Simulation summary

At the r²SCAN with a full core hole level, an O atom (neighbours Zn at 1.98 Å (which has 4 O), Zn at 2.00 Å (4 O), In at 2.15 Å (5 O), In at 2.25 Å (6 O); 2.56 Å from the defect) at an O vacancy (charge 0; the missing O was bonded to 1 In and 2 Zn; nearest metals Zn at 1.6 Å, Zn at 1.6 Å, In at 2.1 Å, Zn at 2.8 Å and In at 3.0 Å) in amorphous oxide with a metal composition of In:Ga:Zn = 1:1:2 (remark: such values missed their lab check; a learned potential made the glass) shows an O K-edge XAS onset shift vs. the same atom in the defect-free structure of -0.63 eV and an O K-edge absorption centroid shift relative to the same atom without the defect of -0.20 eV.
According to rev-vdW-DF2//r²SCAN+rVV10, pyridine adsorbed on InP(100)-(2×2), ending in P dimers with one H each (coverage 0.72 per nm², intact) (remark: not checked against measurements) has an E$_{ads}$ (negative for stable adsorption) of -0.61 eV.
According to rev-vdW-DF2, Si$_2$H$_6$(ads) → SiH$_3$SiH$_2$(ads) + H(ads) on Si-terminated tetragonal MoSi$_2$(112), PF$_3$-precovered at 4.0 nm⁻² (1.24 nm² cell) (remark: the layer has a lower arrangement that the search missed; the surface itself rearranges; counts from the reactant's rearranged layer; the top may be too high, as its layer is in a higher form than the reactant's; the search may have missed a lower arrangement of the layer) has a Si–H distance in the transition state, breaking bond of 1.66 Å, an abs(ν$_{imag}$) at the TS, rigid slab of 137 cm⁻¹, a net atomic Bader charges summed over the adsorbate in the transition state of -0.12 e and a ZPVE correction to the forward barrier height of -0.04 eV.
At the r2SCAN meta-GGA level, a Ga atom (with a share of the trapped electrons; neighbours O at 1.89, 1.90 and 1.92 Å; nearest metal In at 2.66 Å; 1.52 Å from the defect) at an O vacancy (charge 0; the missing O was bonded to 1 In and 2 Ga; nearest metals Ga at 1.5 Å, In at 1.8 Å, Ga at 2.3 Å, Ga at 3.2 Å and Ga at 3.4 Å) in a-In-Ga-O (cation ratio In:Ga = 1:5) (remark: a learned potential made the glass) shows a n$_s$(defect) − n$_s$(no defect) within the same atom's sphere of 0.11.
At the PBE0-D3(BJ)/SMD//B3LYP-D4 level, Ge(OH)$_3$-SiH$_3$ Ge-Si bond oxidation by peracetic acid (PAA) with HF in water, cluster model of SiGe (3 further explicit waters, etchant at 1 mol/L, its parts already together, multistep oxidation) (remark: this method missed its lab check; no saddle was found, so a constrained structure stands in for it) shows a Gibbs energy of the fifth transition state relative to the separated reactants (Si-O forms, 25 °C) of 1.5 kJ/mol and a Gibbs energy of the seventh transition state relative to the separated reactants (Si-F breaks and H transfer, 25 °C) of 35.7 kJ/mol.
At the r²SCAN+rVV10 level, the etch step (*O)SiF3 + CHF3(g) → *OCHF2 + SiF4(g) (CHF3 breaking the last Si-O back bond; once the site has reacted with 2 HF) on a-SiO$_2$ (4.1 F/nm²) (at the Si that starts bonded to F at 1.56, F at 1.57, F at 1.57 and O at 1.60 Å, whose 1.60 Å bond breaks, 1.45 nm² cell) (remark: one patch of a glass that a learned potential made; one site of one small amorphous model; the surface is metastable, as it has a lower form) shows a new O-C bond length in the product of 1.36 Å.
At the HSE06 on r²SCAN geometries level, an O atom (bonded to 2 In and 2 Zn; 2.60 Å from the defect) at interstitial H (charge -1; as a hydroxyl; nearest metals Zn at 2.4 Å, Zn at 2.7 Å, Zn at 2.7 Å, In at 2.8 Å and In at 2.9 Å) in a-In-Zn-O (cation ratio In:Zn = 2:1) (remark: such values missed their lab check; a learned potential made the glass; it may ionize in a larger cell; metals trap two of the electrons, and in HSE06 such forms are almost never as stable as charge +1; includes a lasting rearrangement of the glass) shows a nuclear quadrupole coupling constant C_Q of ¹⁷O of -2.69 MHz.
According to HSE06 hybrid DFT, a carbon vacancy paired with a vanadium substitutional on silicon in 4H-SiC (4H polytype, charge 0, spin 1/2, on the hexagonal site of C and the hexagonal site of Si, about Cs symmetry, nucleus: Si with 4 C at 1.87 to 1.89 Å, 5.17 Å from the atom with the most spin, mean of 2 alike) has a Voronoi atomic spin population ρ of -0.009 electrons, a spin-up minus spin-down s occupation in the atom's PAW sphere of -0.002 electrons, a spin-up minus spin-down p occupation in the atom's PAW sphere of -0.004 electrons and a d contribution to the site's PAW-sphere spin magnetisation of -0.001 electrons.
According to r²SCAN+rVV10//rev-vdW-DF2, the reaction Ru(C2H5)Cp(CO)2* → Ru(C2H5)Cp(CO)* + CO* on Ru(0001) precovered with 10.1 O per nm² (1.59 nm² cell) (remark: the same calculation in rev-vdW-DF2 missed its lab check on clean surfaces' barriers; any barrier to entering the layer is left out) has a transition-state energy referenced to the vapour-phase reactant of -1.76 eV.
At the r²SCAN-D4/SMD//B3LYP-D4 level, water attack on cluster-modeled ScN (ScF$_2$(H$_2$O)-NHSc(OH)$_2$(H$_2$O)) with Sc-N bond rupture in aqueous solution (3 further explicit waters, in pure water, hydrolysis) (remark: this method missed its lab check; the metal has fewer neighbors than in many solids, so may react far more easily than its film; the metal may hold too few waters; ωB97M-V's barriers on metals are below measured ones; forms with a further bridge, which can be much lower, were left out) shows a free energy of activation ΔG$_{act}$ (25 °C, max. rise from reactants or any prior minimum) of 41.5 kJ mol⁻¹ and a per-bond log10 TST rate (rate in s⁻¹) in water alone at T = 25 °C of 5.5.
According to HISS, an O vacancy in the near-interface region of SiO$_2$ on polar-face 4H-SiC (3.1 Å into the amorphous SiO2 from interface 1, the Si face, (0001), of 4H-SiC against SiO2, total charge 0, reaction: Si-Si + NH3 → Si-NH2 + H-Si) (remark: one path at one site in one model; the bonds that change differ from those named; an end point may not be fully relaxed; the reactants have a lower arrangement; the products have a lower arrangement; not checked against measurements) has a reaction energy of -0.90 eV.
According to r2SCAN meta-GGA, a Zn atom (with a share of the trapped electrons; neighbours O at 2.02, 2.02 and 2.03 Å; nearest metal Ga at 2.43 Å; 2.66 Å from the defect) at interstitial H (charge -1; as a hydroxyl; nearest metals Ga at 2.3 Å, Ga at 2.4 Å, Ga at 2.6 Å, Zn at 2.7 Å and Ga at 3.1 Å) in a-Ga-Zn-O (cation ratio Ga:Zn = 5:1) (remark: such values missed their lab check; a learned potential made the glass; metals trap two of the electrons) has a ⁶⁷Zn C_Q of -20.8 MHz and an electric-field-gradient (EFG) asymmetry η of 0.20.
At the r²SCAN ΔSCF on r²SCAN+rVV10 geometries level, an O atom (in CH3O3S, which has no bond to the surface; bonded to S; accepting an H bond from N; one of 3 alike) of reacted MeSO3H (split into CH3O3S (with no bond to the surface) and H (on N)) on TiN(111), with a full layer of NH in the places of the next N (coverage 1.08 per nm²) (remark: its lab check passed, but had no case like this; an idealized termination; other products may be lower; the hole is probably overscreened in this small cell) shows an O 1s BE (vs. E$_F$, one-point calibration to experiment) of 531.45 eV.
According to DFT (PBEsol), the band of the antisymmetric C-H stretch of CH3 bonded to Mo and Si (2 modes per cell) at the reacting site after the step SiHMe3 → SiMe3* + H* on clean (110) surface of molybdenum (1.1 nm² cell) (remark: the product may have lower forms) has an avg. bond length (stretching bonds) of 1.103 Å.
According to r²SCAN-D4/SMD//B3LYP-D4, aqueous-phase oxidation by the ClO⁻ anion of the Si–H bond in SiGe modeled as a Si(GeH$_3$)$_3$–H cluster (3 further explicit waters, etchant at 1 mol/L, multistep oxidation) (remark: this method missed its lab check) has a relative Gibbs energy of the pre-reactive complex (25 °C, separated reactants as zero) of 30.3 kJ mol⁻¹, a G(TS1) − G(separated reactants) for Si–O formation at 25 °C of 45.9 kJ mol⁻¹, a Gibbs free energy of the intermediate (adduct) relative to the separated reactants at 25 °C of 38.9 kJ mol⁻¹, a ΔG‡_TS2 vs. infinitely separated reactants, H-O formation with Si-H and O-Cl scission, 25 °C of 50.8 kJ mol⁻¹ and a ΔG$_{PC}$ relative to isolated reactants (T = 25 °C) of -358.8 kJ mol⁻¹.
At the r²SCAN+rVV10 + harmonic transition-state theory level, an O dangling bond (backed by two Al) near the interface of amorphous Al2O3 on monolayer WSe2 (1.3 Å into the amorphous Al2O3 from interface 1, total charge 0, reaction: O-H + H′2 → O-H′ + HH′) (remark: one path at one site in one model; only H's modes are counted; no tunnelling; not checked against measurements) shows a ratio of forward rate constants for H and D, k$_f$(H)/k$_f$(D), at 125 °C of 4.7, a ratio of forward rate constants for H and D, k$_f$(H)/k$_f$(D), at 400 °C of 3.3, a kinetic isotope effect on the reverse rate constant, k$_H$/k$_D$, at 125 °C of 4.7 and a kinetic isotope effect on the reverse rate constant, k$_H$/k$_D$, at 400 °C of 3.3.
At the B3LYP-D4/C-PCM level, TS4 for the aqueous cleavage of the Si-O bond in the SiF$_3$-OSiH$_3$ cluster model of SiO$_2$ by HF$_2$⁻ (6 further explicit waters, etchant at 1 mol/L, associative path; at this point: Si-O breaks) shows a Si–O(leaving group) distance of 3.271 Å and a magnitude of the imaginary frequency ν‡ of 31 cm⁻¹.
According to PW6B95-D3(BJ)//ωB97X-D3(BJ), the pre-reaction complex of the gas-phase ligand exchange CuI + BCl$_3$ → CuCl + BCl$_2$I (singlet) (remark: not checked against measurements) has an enthalpy relative to the separated reactants at 298 K of -63.1 kJ mol⁻¹.
At the ωB97M-V//r²SCAN+rVV10 level, the reaction O-H* + O-SiH2Cl* → (O)2SiH2* + HCl (later ligand exchange; following O-H* + SiH2Cl2 → O-SiH2Cl* + HCl; the grafted Si is bonded to one O of the surface) on hydroxylated α-Al$_2$O$_3$(0001) surface (15.3 bridging OH nm⁻²) (1.37 nm² cell) (remark: r2SCAN+rVV10 missed its lab check on barriers) shows a ΔE‡ (largest minimum-to-saddle-point energy rise) of 0.57 eV.
At the HISS level, an As monovacancy near the interface of Al$_2$O$_3$-capped, In-terminated InAs(001) (8.2 Å into the InAs from interface 2, the lower cation-terminated (001) face of InAs against Al2O3, at a site bonded to 4 In) (remark: one site in one model; the same calculation in HSE06 missed its lab check) shows an E(+3/+1) − E$_V$, with E$_V$ of InAs of 0.16 eV.
At the DFT (PBEsol) level, substitutional Zn (Al site) at the 1/2⟨110⟩ dislocation of 60° character in cubic Al [Fm$\bar{3}$m] (Burgers vector 1/2⟨110⟩, line along ⟨110⟩, glide plane (111), one defect per 8.5 Å of line) shows a distance between Zn and its closest neighboring atom in the bulk of 2.83 Å and a net charge on the zinc atom from Löwdin population analysis, in the bulk of 1.23 e.
According to rev-vdW-DF2, cyclo[CH$_2$CH$_2$CH$_2$CH$_2$CH$_2$CH$_2$](ads) on Ir(100) has a longest C–C bond in the adsorbed species of 1.53 Å and a C-H bond length of the adsorbed species of 1.14 Å.
At the r2SCAN meta-GGA level, Tc on Ga's site in zinc-blende GaP [F-43m] (charge 0) (remark: such values missed their lab check, which had only other elements; one k-point can split like atoms by about 0.3 eV) shows an initial-state chemical shift of the P 2p binding energy with respect to the defect-free host, averaged over 4 atoms located 2.3 Å from the center of the defect of 0.06 eV, an initial-state chemical shift of the Ga 2p binding energy with respect to the defect-free host, averaged over 9 atoms located 3.8 Å from the center of the defect of -0.04 eV and an initial-state chemical shift of the Ga 2p binding energy with respect to the defect-free host, averaged over 3 atoms located 3.9 Å from the center of the defect of -0.04 eV.
According to rev-vdW-DF2, the H adatom on Cl-precovered, Al-terminated RuAl(100) (5.6 Cl/nm²) (1.07 nm² cell) (remark: this method missed its lab check on clean surfaces; the search may have missed a lower arrangement of the layer) has a H$_2$(g)-referenced formation energy of -0.34 eV and an adsorption energy penalty vs. the clean surface (positive = weaker binding) of -0.15 eV.
At the ωB97M-V/C-PCM//B3LYP-D4 level, Ge-O bond breaking by HF$_2$⁻(aq) in SiGe modeled as a Ge(SiH$_3$)$_3$-OH cluster (3 further explicit waters, etchant at 1 mol/L, associative path) (remark: this method missed its lab check) shows a free energy of activation ΔG$_{act}$ (25 °C, max. rise from reactants or any prior minimum) of 52.9 kJ mol⁻¹ and a per-bond log10 TST rate (rate in s⁻¹) for 1 M etchant at T = 25 °C of 3.5.
According to ωB97M-V/SMD//B3LYP-D4, H$_3$O⁺-assisted Ga–As bond oxidation by H$_2$O$_2$ in aqueous solution for the Ga(OH)$_2$(H$_2$O)-AsH$_2$ cluster model of GaAs (3 further explicit waters, etchant at 1 mol/L, its parts already together, multistep oxidation) (remark: this method missed its lab check; includes the metal's uptake of water; the metal may hold too few waters) has a ΔG at 25 °C from the separated reactants to the first transition state (Ga–O bond formation with hydrogen transfer) of 11.1 kJ mol⁻¹ and a free energy at 25 °C of the intermediate with the bond unbroken and a new non-aqua ligand on the metal centre, relative to the isolated reactants of -35.0 kJ mol⁻¹.
At the RPBE on rescaled r²SCAN geometries level, an excess sulfur atom in a-Ti$_{37}$Al$_{27}$C$_{36}$ (in one cell, at the highest saddle of the easiest endless path, with nearby atoms Al 2.24, Al 2.25, Al 2.35, Ti 3.14, Ti 3.14, Ti 3.28 Å away, without zero-point energy) (remark: not checked against measurements; a site's energy may be too low, if the glass itself settled; a cell of the glass isn't fully settled; the settled glass's own saddles weren't calculated, which makes the barrier unsure; a most stable site has a host atom moved to another place, and a lower one may have been missed; for H in metallic glasses such barriers are mostly above the measured ones; a learned potential made the glass) shows a diffusion energy barrier of 2.49 eV.
According to RPBE on rescaled r²SCAN geometries, the V_Si–S complex in cubic Ni$_3$Si [Pm$\bar{3}$m] (S next to 12 Ni, including the vacancy's formation, S taken from S2 gas, removed Si referred to the pure element) (remark: not checked against measurements) has a solution energy without ZPE correction of 2.03 eV and a heat of solution with the ZPE correction calculated in r2SCAN of 2.03 eV.
According to ωB97M-V/SMD//B3LYP-D4 with no outer waters, the aqueous conversion of [Y(C3H2O4)2(H2O)5]⁻ (square antiprismatic, singlet, ligand bound by 3 carboxyl O) to [Y(C3H2O4)2(H2O)6]⁻ (dodecahedral, singlet, ligand bound by 2 carboxyl O) (balanced by liquid water; ligand, in any protonation state: malonate) (remark: not checked against measurements) has a standard Gibbs energy change at 25 °C of 19.4 kJ mol⁻¹.
At the r²SCAN+rVV10 level, the removal of one surface atom as GeF(g) on (2×1) Ge(100) with H on every dimer atom, one each, after 3.1 nm⁻² of the H is displaced by F (1.28 nm² cell) (remark: not checked against measurements; an upper bound) shows a removal energy of the most easily removed site found, with surface species providing any ligands of 4.97 eV.
At the r²SCAN+rVV10 level, an F atom (bonded to C; F-C 1.31 Å) of intact adsorbed octafluorocyclobutane on bare (0001)-oriented β-Si$_3$N$_4$ surface (coverage 0.67 per nm²) (remark: the surface is metastable, as it has a lower form; at best metastable, as a reacted form is lower) shows a vertical offset Δz from the highest non-H atom of the pre-adsorption surface of 1.8 Å.
At the HSE06 ΔSCF on r²SCAN+rVV10 geometries level, a C atom (bonded to 3 H and Si; one of 3 alike) of intact adsorbed SiMe3(NMe2) on fluorinated ZnO(10$\bar{1}$0) surface of wurtzite, 11.9 F per nm² (coverage 0.75 per nm²) (remark: its lab check passed, but had no case like this; the surface is metastable, as it has a lower form; a bond of the surface opens) shows a C 1s BE (vs. E$_{vac}$ of the adsorbate-free surface, one-point calibration to experiment) of 290.82 eV.